DFT results

| compound | system | functional | remark | Ti 2p3/2 binding energy (referenced to the Fermi level, calibrated to one measured line) [eV] |
|---|---|---|---|---|
| (111) surface of TiN with a full oxygen overlayer where the next nitrogen layer would lie and hydrogen on every third oxygen atom | surface Ti atom (bonded to 3 O, and to 3 O of the adsorbate; 0.9 Å above the adsorbate-free surface's top heavy atom) beside intact adsorbed O3, adsorbed at a surface density of 1.08 × 10¹⁴ per cm² | PBEsol ΔSCF on r²SCAN+rVV10 geometries | its lab check passed, but had no case like this; an idealized termination; its calibration, in a metal, may not carry over; at best metastable, as a reacted form is lower; a bond of the surface opens | 456.00 |
| bare, unpassivated (001) surface of the C54 polymorph of TiSi2 | surface Ti atom (bonded to 8 Si, and to O of the adsorbate; level with the adsorbate-free surface's top heavy atom; one of 2 alike) beside intact adsorbed HCOOH, adsorbed at a surface density of 0.64 × 10¹⁴ per cm² | PBEsol ΔSCF on r²SCAN+rVV10 geometries | its lab check passed, but had no case like this; the thin slab distorts; the surface is metastable, as it has a lower form; its calibration, in a metal, may not carry over | 453.87 |